Calculated properties

| Crystal | Symmetry | System | Theory | Remark | Result |
|---|---|---|---|---|---|
| LaCl2I | R-3m, no. 166 | - | HSE06+D3(BJ) | - | formation energy -2.43 eV per atom |
| WPtCd | P4/nmm | +3% biaxial strain in the (001) plane, other dimensions held | WC | - | calculated bandgap 0.00 eV |
| ZnAl4Sb4S | R3m | +2.25% shear strain between [0001] and [1-100] | DFT (r2SCAN) | without LO-TO splitting | top zone-centre optical mode 438 1/cm |
| Ba2MgCu | R3m | - | MACE-MPA-0 (machine-learned potential) | - | V/N 41.7 Å³/atom |
| MgSnS3 | R-3, no. 148 | - | HSE06+D3(BJ) | - | lowest zone-center optical phonon frequency (negative if imaginary) 87.95 1/cm |
| Ga4B3As7 | R3m | - | DFT (LDA) | doubtful: it includes the strain energy of another functional's geometry | formation energy 0.01 eV per atom |
| RbBaP | P63/mmc, no. 194 | - | GAM | - | θD^el 187.9 K |
| ordered Mg0.5Cd0.5O | Pmmn, no. 59 | - | SCAN | - | V/N 11.2 Å³/atom |
| Au3VSSe3 | R3m, no. 160 | fixed Ag3VSSe3 cell | PET-OMAD-S+D3(BJ) (machine-learned potential) | without LO-TO splitting | top zone-centre optical mode 372 1/cm |
| KCdSbCl6 | P312 | -3% biaxial strain in the (0001) plane | hybrid DFT (HSE06) | - | lowest zone-center optical phonon frequency (negative if imaginary) 35.84 1/cm |
| HfTaN | Cmmm, no. 65 | - | HISS | - | V/N 14.2 Å³/atom |
| InGa3Al2N6 | C222, no. 21 | - | DFT-PBEsol | - | bulk modulus 182 GPa |